Simulation summary

alpha-quartz SiO2 in P3121 (temperature: 600) was studied in Boltzmann equation in r2SCAN, where its avg. lattice thermal conductivity (LTC) at 600 K with the r2SCAN meta-GGA equals 3.4 W m⁻¹ K⁻¹, its lowest directional κL at 600 K (r2SCAN, phonon BTE) equals 2.86 W m⁻¹ K⁻¹, its κL anisotropy (max/min) at 600 K from the r²SCAN phonon BTE equals 1.58, its ⟨Γ/ω⟩ (phonon BTE, r2SCAN, 600 K) equals 4.00 % and its relative coherence contribution to the lattice thermal conductivity at 600 K (BTE, r2SCAN) equals 22.00 %.

Within PBEsol, SrSc₃Te₆ in C2/m is found to have a magnetization M of 0.00 μB per atom.

Within r2SCAN+U, FeAl₂(PO₄)₃ in R3c is found to have a density of 3.32 g/cm^3.

Within Boltzmann equation in r2SCAN+rVV10, with Ge's mass set to 207, YGeTe3 in Cmc21 (temperature: 300, mass of: Ge, mass: 207.0) is found to have a relative coherence contribution to the lattice thermal conductivity at 300 K (BTE, r2SCAN, one element's mass changed) of 2.70 %, a Γ_4ph/Γ_total of heat-carrying phonons at 300 K (r2SCAN, BTE, mass of one element changed) of 7.1 %, a phonon mean free path at 50% cumulative lattice thermal conductivity at 300 K (BTE, r2SCAN, one element's mass changed) of 86.5 nm, an a-axis lattice thermal conductivity κ_lat at 300 K with mass substitution on one element (r2SCAN, phonon BTE) of 3.38 W m⁻¹ K⁻¹, a r2SCAN lattice thermal conductivity κ_lat in the b direction at 300 K from the Boltzmann transport equation with one element's mass altered of 3.42 W m⁻¹ K⁻¹ and a phonon thermal conductivity in the c direction at 300 K from the BTE with r2SCAN force constants and one element assigned a different mass of 0.91 W m⁻¹ K⁻¹.

La₃Ni₂C₂ in I-4m2 was studied in r2SCAN, where its E_form equals -0.28 eV per atom.

Within r2SCAN, for the best-conducting or the mean polarisation, AlSb2O6 in P42/mnm is found to have a ħω_p of the lowest plasmon (most conductive polarisation or polarisation average) of 1.44 eV.

Within r2SCAN, PdF2-type nickelous fluoride in Pa-3 is found to have a magnetization M of 0.00 μB per atom.

Within r2SCAN+rVV10, Ba₃Pr₄P₅ in P-3m1 is found to have an E_form of -1.41 eV per atom.

CaSn₂Te₃ in P-3m1 was studied in r2SCAN+rVV10, where its E_form equals -0.79 eV per atom.

Within G0W0 from r2SCAN (with r2SCAN's spin-orbit coupling added), Ca₂InGa₂GeSi₂O₁₂F in P2₁/m is found to have a calculated Eg^dir (G0W0+SOC) of 6.34 eV and a calculated difference between the direct and fundamental band gaps (G0W0+SOC) of 0.06 eV.

CdZnTeBr₂ in Imm2 was studied in r2SCAN, where its density equals 4.75 g/cm^3, its energy relative to competing phases equals 69 meV/atom and its E_coh equals 2.29 eV per atom.

RbZnBrCl2 in Pnma (gap: G0W0) was studied in G0W0 from r2SCAN, where its calculated smallest direct gap from G₀W₀, neglecting the electron–hole interaction equals 6.04 eV.

Within a model fitted to full electron-phonon transport (PBEsol, on bands fitted to HSE06's, with spin-orbit coupling), AgAl₂SbTe₂ in I-4m2 (carriers: holes) (remark: not converged) is found to have an optimised power factor S²σ for hole doping (directional mean, model calibrated on full matrix elements) of 13 μW/(cm K²).

RbTlCdSe₃ in Cc was studied in HSE06, where its calculated energy band gap equals 1.63 eV.

Cs₂₈HgZn₇P₁₄ in R-3 was studied in HSE06, where its calculated E_gap with SO coupling equals 1.52 eV, its density equals 3.72 g/cm^3 and its energy relative to competing phases equals 8 meV/atom.

Within HSE06, HfW₂N₄ in Pnnm is found to have a calculated energy band gap of 0.00 eV.

PrRe₂SiC in Cmcm was studied in r2SCAN, where its volume equals 16.2 Å3/atom.

Ba₃Sc₂IrO₉ in P-3m1 was studied in r2SCAN, where its E_form equals -2.86 eV per atom.

AgHg₂GaS₄ in Pmn2₁ was studied in r2SCAN, where its volume equals 23.7 Å3/atom.

Sr₃Se₈ in P2₁/c was studied in HSE06, where its calculated direct band gap equals 1.68 eV.

PbAs₂O₆ in P-31m was studied in r2SCAN+rVV10, where its density equals 6.64 g/cm^3, its energy relative to competing phases equals -75 meV/atom and its E_coh equals 4.38 eV per atom. In the lab, it shows a density of 6.42 g/cm³ (288 K).

Li₃Mg₅V₂O₇F₃ in P4/mmm (temperature: 300) was studied in Boltzmann equation in PET-OMat, on a structure that the potential relaxed and DFT didn't, where its average phonon linewidth-to-frequency ratio at 300 K from the Boltzmann transport equation with a machine-learned interatomic potential equals 8.44 %.

Within r2SCAN, MgZnAl2Sb2Te2 in P21 is found to have an incompressibility of 48 GPa.

eakerite (Ca₂Al₂SnSi₆O₁₈(OH)₂·2H₂O) was studied in r2SCAN, where its G-modulus equals 41 GPa and its elastic modulus equals 104 GPa.

Within HSE06, Mg₃NiO₄ in I4/mmm is found to have a highest Γ-point phonon frequency without LO–TO splitting (HSE06) of 542 1/cm, an IR intensity of the strongest mode (HSE06) of 3121 km/mol per formula unit, a ΣI_IR/V (all modes, HSE06) of 63.96 km/mol per Å³, a fraction of the total IR intensity in the strongest line (HSE06) of 66 % and a strongest IR-active phonon frequency from the HSE06 hybrid functional of 400 1/cm.

GeS₂ (germanium disulphide) in P4₂/nmc was studied in a fit to the RPA's screening (on r2SCAN's bands), where its screening parameter equals 1.26 Å⁻¹.

Within vdW-DF-cx, Ge2AsS2 in C2/m is found to have a volume of 21.8 Å3/atom.

Within r2SCAN+U, CuGeO3 in P21/c is found to have a mean free path at which the normalized cumulative κph reaches 0.5 at 300 K in r²SCAN+U BTE calculations of 50.3 nm and a relative weight of four-phonon processes in the scattering of heat-conducting phonons at 300 K (r2SCAN+U Boltzmann transport) of 6.0 %.

Within r2SCAN, CsCl-type NiIn is found to have a hyperbolic bandwidth of 0.00 eV, a C*ab of 16, a CIELAB L* of 74, a color coordinate a* of -7, a b* of 15 and a plasma energy (minimum over polarisation directions) of 6.98 eV.

beta-MoSi2 in P6222 was studied in r2SCAN, where its orientationally averaged coefficient of linear thermal expansion αL at 300 K from fully quasiharmonic r²SCAN calculations equals 7.4 10⁻⁶/K and its absolute ratio of negative- to positive-Grüneisen mode contributions to thermal expansion at 300 K, calculated with r²SCAN equals 0.00 %. In the lab, MoSi2 (I4/mmm) shows a linear thermal expansion coefficient of 8.51 10⁻⁶/K (298 to 1273 K).

Be₂PoSe in I-42d was studied in HSE06, where its E_form equals -0.51 eV per atom.

NaVO₃ (sodium vanadium trioxide) in R3c was studied in DD-r2SCANH, where its energy by which the lowest direct gap exceeds the band gap with the DD-r2SCANH functional equals 0.19 eV.